Simulation summary

r2SCAN-D4/SMD//B3LYP-D4 with no outer waters and a literature proton hydration energy predicts that the deprotonation of [Cr(H2PO4)(H2O)5]²⁺ in water to give [Cr(HPO4)(H2O)5]⁺ and H⁺ (ligand, in any protonation state: phosphate) (remark: the same calculation in ωB97M-V/SMD missed its lab check; the method's mean absolute error on like measurements is 4.0 log units) has an acid ionization constant (pK_a) at 25 °C of -3.1.
ωB97M-V/C-PCM//B3LYP-D4 with no outer waters and a literature proton hydration energy gives the ionization of [Ta(H3SiO4)(OH)4(H2O)] in water to its conjugate base [TaO(H3SiO4)(OH)3(H2O)]⁻ and H⁺ (ligand, in any protonation state: silicate) (remark: the same calculation in ωB97M-V/SMD missed its lab check) an acid ionization constant (pK_a) at 25 °C of 6.1.
r2SCAN-D4/SMD//B3LYP-D4 with no outer waters and a literature proton hydration energy gives the aqueous equilibrium [Ni(OH)3(H2O)3]⁻ ⇌ [Ni(OH)4]²⁻ + 2 H2O + H⁺ (remark: the same calculation in ωB97M-V/SMD missed its lab check; the method's mean absolute error on like measurements is 4.0 log units) an acid ionization constant (pK_a) at 25 °C of 16.9.
PBE0-D3(BJ)/SMD//B3LYP-D4 with no outer waters and a literature proton hydration energy gives the addition of H2O to aqueous [Ge(OH)4] with loss of H⁺ to form [Ge(OH)5]⁻ (remark: the same calculation in ωB97M-V/SMD missed its lab check; the method's mean absolute error on like measurements is 4.1 log units) an acid ionization constant (pK_a) at 25 °C of 13.5.
ωB97M-V/SMD//B3LYP-D4 with 12 explicit outer waters plus a DLPNO-CCSD(T) correction found without them predicts that the aqueous-phase deprotonation [Zn(C3H4N2)(H2O)5]²⁺ → [Zn(C3H4N2)(OH)(H2O)3]⁺ + H⁺ + H2O (ligand, in any protonation state: pyrazole) (remark: the same calculation in ωB97M-V/SMD missed its lab check; the method's mean absolute error on like measurements is 1.9 log units) has an acid ionization constant (pK_a) at 25 °C of 7.0.
ωB97M-V/C-PCM//B3LYP-D4 with no outer waters and a literature proton hydration energy predicts that [GaCl2(H2O)4]⁺ = [GaCl2(OH)(H2O)2] + H2O + H⁺ (aqueous) (remark: the same calculation in ωB97M-V/SMD missed its lab check) has an acid ionization constant (pK_a) at 25 °C of -2.5.
r2SCAN-D4/SMD//B3LYP-D4 with 12 explicit outer waters predicts that H⁺ dissociation from aqueous [FeF3(H2O)3]⁻ to form [FeF3(OH)(H2O)2]²⁻ (remark: the same calculation in ωB97M-V/SMD missed its lab check; the method's mean absolute error on like measurements is 2.6 log units) has an acid ionization constant (pK_a) at 25 °C of 11.5.
DLPNO-CCSD(T)/CBS//B3LYP-D4 plus ωB97M-V/SMD solvation with no outer waters and a literature proton hydration energy predicts that the deprotonation of [In(NO3)(H2O)5]²⁺ in water to give [In(NO3)(OH)(H2O)4]⁺ and H⁺ (ligand, in any protonation state: nitrate) (remark: the same calculation in ωB97M-V/SMD missed its lab check; the method's mean absolute error on like measurements is 4.4 log units) has an acid ionization constant (pK_a) at 25 °C of 0.5.
ωB97M-V/SMD//B3LYP-D4 with 12 explicit outer waters gives the aqueous-phase deprotonation [Fe(NH3)(H2O)5]²⁺ → [Fe(NH3)(OH)(H2O)3]⁺ + H⁺ + H2O (remark: this method missed its lab check; the method's mean absolute error on like measurements is 1.6 log units) an acid ionization constant (pK_a) at 25 °C of 8.5 and a ΔG° of reaction at 25 °C of 48.7 kJ mol⁻¹.
r2SCAN-D4/SMD//B3LYP-D4 with no outer waters and a literature proton hydration energy gives the ionization of [CoCl3(H2O)3] in water to its conjugate base [CoCl3(OH)(H2O)2]⁻ and H⁺ (remark: the same calculation in ωB97M-V/SMD missed its lab check; the method's mean absolute error on like measurements is 4.0 log units; a closed shell was kept, though an open one is lower) an acid ionization constant (pK_a) at 25 °C of 6.7.
LC-ωPBE-D3(BJ)/SMD//B3LYP-D4 with no outer waters and a literature proton hydration energy gives the aqueous equilibrium [Ce(NH3)(H2O)8]⁴⁺ ⇌ [Ce(NH3)(OH)(H2O)7]³⁺ + H⁺ (remark: the same calculation in ωB97M-V/SMD missed its lab check; the method's mean absolute error on like measurements is 4.1 log units) an acid ionization constant (pK_a) at 25 °C of -7.6.
ωB97M-V/C-PCM//B3LYP-D4 with no outer waters and a literature proton hydration energy gives the deprotonation of [Ti(H3SiO4)(OH)(H2O)4]²⁺ in water to give [Ti(H3SiO4)(OH)2(H2O)3]⁺ and H⁺ (ligand, in any protonation state: silicate) (remark: the same calculation in ωB97M-V/SMD missed its lab check) an acid ionization constant (pK_a) at 25 °C of -12.0.
PBE0-D3(BJ)/SMD//B3LYP-D4 with 12 explicit outer waters predicts that the acid ionization C2H5N4⁺(aq) ⇌ H⁺(aq) + C2H4N4(aq) (ligand, in any protonation state: 3-amino-1,2,4-triazole) (remark: the method's mean absolute error on like measurements is 1.6 log units) has an acid ionization constant (pK_a) at 25 °C of 4.0.
r2SCAN-D4/SMD//B3LYP-D4 with no outer waters and a literature proton hydration energy predicts that the ionization of [Ag(OH)(H2O)] in water to its conjugate base [Ag(OH)2]⁻ and H⁺ (remark: the same calculation in ωB97M-V/SMD missed its lab check; the method's mean absolute error on like measurements is 4.0 log units) has an acid ionization constant (pK_a) at 25 °C of 11.2.
ωB97M-V/C-PCM//B3LYP-D4 with no outer waters and a literature proton hydration energy predicts that the aqueous equilibrium [SeO2(OH)]⁻ ⇌ [SeO3]²⁻ + H⁺ (remark: the same calculation in ωB97M-V/SMD missed its lab check) has an acid ionization constant (pK_a) at 25 °C of 19.6.
ωB97M-V/C-PCM//B3LYP-D4 with no outer waters and a literature proton hydration energy predicts that the aqueous equilibrium [Co(OH)(H2O)5]⁺ ⇌ [Co(OH)2(H2O)4] + H⁺ (remark: the same calculation in ωB97M-V/SMD missed its lab check) has an acid ionization constant (pK_a) at 25 °C of 11.9.